| Compound | Space group | Functional | Result |
|---|---|---|---|
| V₂Mo₄Al₃C₃ | C2/c, No. 15 | r2SCAN meta-GGA | closest V–C contact distance 2.01 Å; closest Mo–C contact distance 2.10 Å; closest Mo–Al contact distance 2.75 Å |
| BaAlSn | P-6m2 | r2SCAN meta-GGA | closest Al–Sn contact distance 2.68 Å; closest Ba–Al contact distance 3.74 Å |
| Ba3In2O5F2 | I4/mmm | r2SCAN meta-GGA | electron effective mass 0.36 m_0 |
| Fr₅AgO₂Te | P4/mmm, No. 123 | r²SCAN+rVV10 | ab-plane hole mass 1.2 m_0 |